Simulation summary

- HfZrTiRuN4 (space group P2/m), 1 + 1 superlattice: PBEsol calculated VBM–CBM gap 0.0 eV
- Cu4Ge2TeSSe4 (space group Cm), 1 + 1 superlattice: PBEsol+D3(BJ) (remark: doubtful: it includes the strain energy of another functional's geometry) formation energy from the elements -0.1 eV atom⁻¹